Computed values

* ZnAl2Se2S2 [P-42m]: MS1 volume 22.5 Å³ per atom